Calculated properties

the reaction Ru(chd)(CO)3* → Ru(CO)3* + chd* on Ru(0001) precovered with 7.5 O per nm² (1.59 nm² cell, chd: 1,3-cyclohexadiene) was studied in harmonic transition-state theory on optB88-vdW//rev-vdW-DF2 (remark: the same calculation in rev-vdW-DF2 missed its lab check on clean surfaces' barriers; only an estimate, as no saddle converged; may be too fast, as any rise to the separated fragments isn't counted), where its lg(k_fwd/s⁻¹) at 200 °C equals -7.2, its lg(k_fwd/s⁻¹) at 300 °C equals -3.1, its lg(k_fwd/s⁻¹) at 400 °C equals -0.1 and its log₁₀ of the reaction probability per gas-surface collision at 300 °C, without blocking by the layer equals -3.0.